{"compound": "gaseous VOBr2", "system": "name: dibromooxovanadium", "method": "G0W0@ωB97X-D3(BJ)//ωB97X-D3(BJ)", "remark": "not checked against measurements", "binding energy of occupied level 1 counted down from the HOMO, degenerate levels counted once [eV]": 10.7, "binding energy of occupied level 2 counted down from the HOMO, degenerate levels counted once [eV]": 11.0, "binding energy of occupied level 3 counted down from the HOMO, degenerate levels counted once [eV]": 11.5, "binding energy of occupied level 4 counted down from the HOMO, degenerate levels counted once [eV]": 11.6, "binding energy of occupied level 5 counted down from the HOMO, degenerate levels counted once [eV]": 11.6, "binding energy of occupied level 6 counted down from the HOMO, degenerate levels counted once [eV]": 12.2}
{"compound": "gaseous Mo(iPrCp)", "system": "name: (isopropylcyclopentadienyl)molybdenum", "method": "G0W0@ωB97X-D3(BJ)//ωB97X-D3(BJ)", "remark": "not checked against measurements", "binding energy of occupied level 1 counted down from the HOMO, degenerate levels counted once [eV]": 6.0, "binding energy of occupied level 2 counted down from the HOMO, degenerate levels counted once [eV]": 6.1, "binding energy of occupied level 3 counted down from the HOMO, degenerate levels counted once [eV]": 7.7, "binding energy of occupied level 4 counted down from the HOMO, degenerate levels counted once [eV]": 7.9, "binding energy of occupied level 5 counted down from the HOMO, degenerate levels counted once [eV]": 8.3, "binding energy of occupied level 6 counted down from the HOMO, degenerate levels counted once [eV]": 8.6}
{"compound": "gaseous Ni(PH3)", "system": "name: (phosphine)nickel", "method": "G0W0@ωB97X-D3(BJ)//ωB97X-D3(BJ)", "remark": "not checked against measurements", "binding energy of occupied level 1 counted down from the HOMO, degenerate levels counted once [eV]": 6.1, "binding energy of occupied level 2 counted down from the HOMO, degenerate levels counted once [eV]": 6.2, "binding energy of occupied level 3 counted down from the HOMO, degenerate levels counted once [eV]": 6.6, "binding energy of occupied level 4 counted down from the HOMO, degenerate levels counted once [eV]": 11.5, "binding energy of occupied level 5 counted down from the HOMO, degenerate levels counted once [eV]": 13.7, "binding energy of occupied level 6 counted down from the HOMO, degenerate levels counted once [eV]": 21.0}
{"compound": "gaseous FeCl2(CO)3", "system": "name: tricarbonyldichloroiron", "method": "G0W0@ωB97X-D3(BJ)//ωB97X-D3(BJ)", "remark": "not checked against measurements; a ground state's spin is unsure", "binding energy of occupied level 1 counted down from the HOMO, degenerate levels counted once [eV]": 9.3, "binding energy of occupied level 2 counted down from the HOMO, degenerate levels counted once [eV]": 10.0, "binding energy of occupied level 3 counted down from the HOMO, degenerate levels counted once [eV]": 10.2, "binding energy of occupied level 4 counted down from the HOMO, degenerate levels counted once [eV]": 10.6, "binding energy of occupied level 5 counted down from the HOMO, degenerate levels counted once [eV]": 10.9, "binding energy of occupied level 6 counted down from the HOMO, degenerate levels counted once [eV]": 10.9}
{"compound": "gaseous PtO(OH)2", "system": "name: dihydroxooxoplatinum", "method": "G0W0@ωB97X-D3(BJ)//ωB97X-D3(BJ)", "remark": "not checked against measurements", "binding energy of occupied level 1 counted down from the HOMO, degenerate levels counted once [eV]": 9.5, "binding energy of occupied level 2 counted down from the HOMO, degenerate levels counted once [eV]": 11.0, "binding energy of occupied level 3 counted down from the HOMO, degenerate levels counted once [eV]": 11.5, "binding energy of occupied level 4 counted down from the HOMO, degenerate levels counted once [eV]": 12.0, "binding energy of occupied level 5 counted down from the HOMO, degenerate levels counted once [eV]": 12.9, "binding energy of occupied level 6 counted down from the HOMO, degenerate levels counted once [eV]": 14.3}
{"compound": "gaseous RuO2H", "system": "name: hydridodioxoruthenium", "method": "G0W0@ωB97X-D3(BJ)//ωB97X-D3(BJ)", "remark": "not checked against measurements", "binding energy of occupied level 1 counted down from the HOMO, degenerate levels counted once [eV]": 10.3, "binding energy of occupied level 2 counted down from the HOMO, degenerate levels counted once [eV]": 10.7, "binding energy of occupied level 3 counted down from the HOMO, degenerate levels counted once [eV]": 11.0, "binding energy of occupied level 4 counted down from the HOMO, degenerate levels counted once [eV]": 12.3, "binding energy of occupied level 5 counted down from the HOMO, degenerate levels counted once [eV]": 12.5, "binding energy of occupied level 6 counted down from the HOMO, degenerate levels counted once [eV]": 13.5}
{"compound": "gaseous ZrI4", "system": "name: zirconium tetraiodide", "method": "G0W0@ωB97X-D3(BJ)//ωB97X-D3(BJ)", "remark": "not checked against measurements", "binding energy of occupied level 1 counted down from the HOMO, degenerate levels counted once [eV]": 9.8, "binding energy of occupied level 2 counted down from the HOMO, degenerate levels counted once [eV]": 10.6, "binding energy of occupied level 3 counted down from the HOMO, degenerate levels counted once [eV]": 11.0, "binding energy of occupied level 4 counted down from the HOMO, degenerate levels counted once [eV]": 11.2, "binding energy of occupied level 5 counted down from the HOMO, degenerate levels counted once [eV]": 11.9, "binding energy of occupied level 6 counted down from the HOMO, degenerate levels counted once [eV]": 20.9}
{"compound": "gaseous Ru(allyl)(cod)", "system": "name: (allyl)(1,5-cyclooctadiene)ruthenium", "method": "G0W0@ωB97X-D3(BJ)//ωB97X-D3(BJ)", "remark": "not checked against measurements", "binding energy of occupied level 1 counted down from the HOMO, degenerate levels counted once [eV]": 6.8, "binding energy of occupied level 2 counted down from the HOMO, degenerate levels counted once [eV]": 7.3, "binding energy of occupied level 3 counted down from the HOMO, degenerate levels counted once [eV]": 7.4, "binding energy of occupied level 4 counted down from the HOMO, degenerate levels counted once [eV]": 7.7, "binding energy of occupied level 5 counted down from the HOMO, degenerate levels counted once [eV]": 7.8, "binding energy of occupied level 6 counted down from the HOMO, degenerate levels counted once [eV]": 8.0}
{"compound": "gaseous ScF2", "system": "name: scandium difluoride", "method": "G0W0@ωB97X-D3(BJ)//ωB97X-D3(BJ)", "remark": "not checked against measurements", "binding energy of occupied level 1 counted down from the HOMO, degenerate levels counted once [eV]": 7.0, "binding energy of occupied level 2 counted down from the HOMO, degenerate levels counted once [eV]": 14.1, "binding energy of occupied level 3 counted down from the HOMO, degenerate levels counted once [eV]": 14.3, "binding energy of occupied level 4 counted down from the HOMO, degenerate levels counted once [eV]": 14.6, "binding energy of occupied level 5 counted down from the HOMO, degenerate levels counted once [eV]": 14.9, "binding energy of occupied level 6 counted down from the HOMO, degenerate levels counted once [eV]": 34.5}
{"compound": "gaseous As(OH)2", "system": "name: dihydroxoarsenic", "method": "G0W0@ωB97X-D3(BJ)//ωB97X-D3(BJ)", "remark": "not checked against measurements", "binding energy of occupied level 1 counted down from the HOMO, degenerate levels counted once [eV]": 7.9, "binding energy of occupied level 2 counted down from the HOMO, degenerate levels counted once [eV]": 11.5, "binding energy of occupied level 3 counted down from the HOMO, degenerate levels counted once [eV]": 11.9, "binding energy of occupied level 4 counted down from the HOMO, degenerate levels counted once [eV]": 12.0, "binding energy of occupied level 5 counted down from the HOMO, degenerate levels counted once [eV]": 12.7, "binding energy of occupied level 6 counted down from the HOMO, degenerate levels counted once [eV]": 13.3}
{"compound": "gaseous Ti(MeCp)I3", "system": "name: triiodo(methylcyclopentadienyl)titanium", "method": "G0W0@ωB97X-D3(BJ)//ωB97X-D3(BJ)", "remark": "not checked against measurements", "binding energy of occupied level 1 counted down from the HOMO, degenerate levels counted once [eV]": 8.7, "binding energy of occupied level 2 counted down from the HOMO, degenerate levels counted once [eV]": 8.8, "binding energy of occupied level 3 counted down from the HOMO, degenerate levels counted once [eV]": 9.9, "binding energy of occupied level 4 counted down from the HOMO, degenerate levels counted once [eV]": 10.0, "binding energy of occupied level 5 counted down from the HOMO, degenerate levels counted once [eV]": 10.4, "binding energy of occupied level 6 counted down from the HOMO, degenerate levels counted once [eV]": 10.5}
{"compound": "gaseous Ni(allyl)(hfac)", "system": "name: (allyl)(hexafluoroacetylacetonato)nickel", "method": "G0W0@ωB97X-D3(BJ)//ωB97X-D3(BJ)", "remark": "not checked against measurements", "binding energy of occupied level 1 counted down from the HOMO, degenerate levels counted once [eV]": 8.6, "binding energy of occupied level 2 counted down from the HOMO, degenerate levels counted once [eV]": 8.8, "binding energy of occupied level 3 counted down from the HOMO, degenerate levels counted once [eV]": 9.0, "binding energy of occupied level 4 counted down from the HOMO, degenerate levels counted once [eV]": 9.5, "binding energy of occupied level 5 counted down from the HOMO, degenerate levels counted once [eV]": 9.6, "binding energy of occupied level 6 counted down from the HOMO, degenerate levels counted once [eV]": 9.6}
{"compound": "gaseous La(tBu)Cl2", "system": "name: (tert-butyl)dichlorolanthanum", "method": "G0W0@ωB97X-D3(BJ)//ωB97X-D3(BJ)", "remark": "not checked against measurements", "binding energy of occupied level 1 counted down from the HOMO, degenerate levels counted once [eV]": 7.9, "binding energy of occupied level 2 counted down from the HOMO, degenerate levels counted once [eV]": 10.8, "binding energy of occupied level 3 counted down from the HOMO, degenerate levels counted once [eV]": 11.0, "binding energy of occupied level 4 counted down from the HOMO, degenerate levels counted once [eV]": 11.2, "binding energy of occupied level 5 counted down from the HOMO, degenerate levels counted once [eV]": 11.6, "binding energy of occupied level 6 counted down from the HOMO, degenerate levels counted once [eV]": 12.3}
{"compound": "gaseous Co(O2CH)2", "system": "name: bis(formato)cobalt", "method": "G0W0@ωB97X-D3(BJ)//ωB97X-D3(BJ)", "remark": "not checked against measurements", "binding energy of occupied level 1 counted down from the HOMO, degenerate levels counted once [eV]": 10.9, "binding energy of occupied level 2 counted down from the HOMO, degenerate levels counted once [eV]": 11.1, "binding energy of occupied level 3 counted down from the HOMO, degenerate levels counted once [eV]": 11.3, "binding energy of occupied level 4 counted down from the HOMO, degenerate levels counted once [eV]": 11.8, "binding energy of occupied level 5 counted down from the HOMO, degenerate levels counted once [eV]": 11.9, "binding energy of occupied level 6 counted down from the HOMO, degenerate levels counted once [eV]": 12.0}
{"compound": "gaseous Cu(dmae)2", "system": "name: bis(2-dimethylaminoethoxo)copper", "method": "G0W0@ωB97X-D3(BJ)//ωB97X-D3(BJ)", "remark": "not checked against measurements", "binding energy of occupied level 1 counted down from the HOMO, degenerate levels counted once [eV]": 7.5, "binding energy of occupied level 2 counted down from the HOMO, degenerate levels counted once [eV]": 8.0, "binding energy of occupied level 3 counted down from the HOMO, degenerate levels counted once [eV]": 8.2, "binding energy of occupied level 4 counted down from the HOMO, degenerate levels counted once [eV]": 8.7, "binding energy of occupied level 5 counted down from the HOMO, degenerate levels counted once [eV]": 9.1, "binding energy of occupied level 6 counted down from the HOMO, degenerate levels counted once [eV]": 9.3}
{"compound": "gaseous GaEtCl", "system": "name: chloro(ethyl)gallium", "method": "G0W0@ωB97X-D3(BJ)//ωB97X-D3(BJ)", "remark": "not checked against measurements", "binding energy of occupied level 1 counted down from the HOMO, degenerate levels counted once [eV]": 8.0, "binding energy of occupied level 2 counted down from the HOMO, degenerate levels counted once [eV]": 10.5, "binding energy of occupied level 3 counted down from the HOMO, degenerate levels counted once [eV]": 11.1, "binding energy of occupied level 4 counted down from the HOMO, degenerate levels counted once [eV]": 11.3, "binding energy of occupied level 5 counted down from the HOMO, degenerate levels counted once [eV]": 11.5, "binding energy of occupied level 6 counted down from the HOMO, degenerate levels counted once [eV]": 13.0}
{"compound": "gaseous MoMeCl3", "system": "name: trichloro(methyl)molybdenum", "method": "G0W0@ωB97X-D3(BJ)//ωB97X-D3(BJ)", "remark": "not checked against measurements", "binding energy of occupied level 1 counted down from the HOMO, degenerate levels counted once [eV]": 8.9, "binding energy of occupied level 2 counted down from the HOMO, degenerate levels counted once [eV]": 11.3, "binding energy of occupied level 3 counted down from the HOMO, degenerate levels counted once [eV]": 11.6, "binding energy of occupied level 4 counted down from the HOMO, degenerate levels counted once [eV]": 11.8, "binding energy of occupied level 5 counted down from the HOMO, degenerate levels counted once [eV]": 12.0, "binding energy of occupied level 6 counted down from the HOMO, degenerate levels counted once [eV]": 12.3}
{"compound": "gaseous Ga(tBu)2", "system": "name: bis(tert-butyl)gallium", "method": "G0W0@ωB97X-D3(BJ)//ωB97X-D3(BJ)", "remark": "not checked against measurements", "binding energy of occupied level 1 counted down from the HOMO, degenerate levels counted once [eV]": 6.6, "binding energy of occupied level 2 counted down from the HOMO, degenerate levels counted once [eV]": 8.1, "binding energy of occupied level 3 counted down from the HOMO, degenerate levels counted once [eV]": 8.6, "binding energy of occupied level 4 counted down from the HOMO, degenerate levels counted once [eV]": 11.1, "binding energy of occupied level 5 counted down from the HOMO, degenerate levels counted once [eV]": 11.6, "binding energy of occupied level 6 counted down from the HOMO, degenerate levels counted once [eV]": 11.8}
{"compound": "gaseous InCl2(iPr-amd)", "system": "name: dichloro(N,N'-diisopropylacetamidinato)indium", "method": "G0W0@ωB97X-D3(BJ)//ωB97X-D3(BJ)", "binding energy of occupied level 1 counted down from the HOMO, degenerate levels counted once [eV]": 8.6}
{"compound": "gaseous HNO", "system": "name: nitroxyl", "method": "G0W0@ωB97X-D3(BJ)//ωB97X-D3(BJ)", "binding energy of occupied level 1 counted down from the HOMO, degenerate levels counted once [eV]": 10.5, "binding energy of occupied level 2 counted down from the HOMO, degenerate levels counted once [eV]": 16.5, "binding energy of occupied level 3 counted down from the HOMO, degenerate levels counted once [eV]": 18.8}
{"compound": "gaseous HfCpBr3", "system": "name: tribromo(cyclopentadienyl)hafnium", "method": "G0W0@ωB97X-D3(BJ)//ωB97X-D3(BJ)", "remark": "not checked against measurements", "binding energy of occupied level 1 counted down from the HOMO, degenerate levels counted once [eV]": 9.7, "binding energy of occupied level 2 counted down from the HOMO, degenerate levels counted once [eV]": 10.2, "binding energy of occupied level 3 counted down from the HOMO, degenerate levels counted once [eV]": 10.9, "binding energy of occupied level 4 counted down from the HOMO, degenerate levels counted once [eV]": 11.1, "binding energy of occupied level 5 counted down from the HOMO, degenerate levels counted once [eV]": 11.3, "binding energy of occupied level 6 counted down from the HOMO, degenerate levels counted once [eV]": 11.7}
{"compound": "gaseous GeHI2", "system": "name: diiodogermyl radical", "method": "G0W0@ωB97X-D3(BJ)//ωB97X-D3(BJ)", "remark": "not checked against measurements", "binding energy of occupied level 1 counted down from the HOMO, degenerate levels counted once [eV]": 8.6, "binding energy of occupied level 2 counted down from the HOMO, degenerate levels counted once [eV]": 9.8, "binding energy of occupied level 3 counted down from the HOMO, degenerate levels counted once [eV]": 10.2, "binding energy of occupied level 4 counted down from the HOMO, degenerate levels counted once [eV]": 10.6, "binding energy of occupied level 5 counted down from the HOMO, degenerate levels counted once [eV]": 11.1, "binding energy of occupied level 6 counted down from the HOMO, degenerate levels counted once [eV]": 11.7}
{"compound": "gaseous COF2", "system": "name: carbonyl fluoride", "method": "G0W0@ωB97X-D3(BJ)//ωB97X-D3(BJ)", "binding energy of occupied level 1 counted down from the HOMO, degenerate levels counted once [eV]": 13.7, "binding energy of occupied level 2 counted down from the HOMO, degenerate levels counted once [eV]": 14.9, "binding energy of occupied level 3 counted down from the HOMO, degenerate levels counted once [eV]": 16.9, "binding energy of occupied level 4 counted down from the HOMO, degenerate levels counted once [eV]": 17.2, "binding energy of occupied level 5 counted down from the HOMO, degenerate levels counted once [eV]": 17.4, "binding energy of occupied level 6 counted down from the HOMO, degenerate levels counted once [eV]": 19.3}
{"compound": "gaseous Mo(NtBu)2(OH)", "system": "name: bis(tert-butylimido)(hydroxo)molybdenum", "method": "G0W0@ωB97X-D3(BJ)//ωB97X-D3(BJ)", "remark": "not checked against measurements", "binding energy of occupied level 1 counted down from the HOMO, degenerate levels counted once [eV]": 7.7, "binding energy of occupied level 2 counted down from the HOMO, degenerate levels counted once [eV]": 8.7, "binding energy of occupied level 3 counted down from the HOMO, degenerate levels counted once [eV]": 9.2, "binding energy of occupied level 4 counted down from the HOMO, degenerate levels counted once [eV]": 9.6, "binding energy of occupied level 5 counted down from the HOMO, degenerate levels counted once [eV]": 10.1, "binding energy of occupied level 6 counted down from the HOMO, degenerate levels counted once [eV]": 10.3}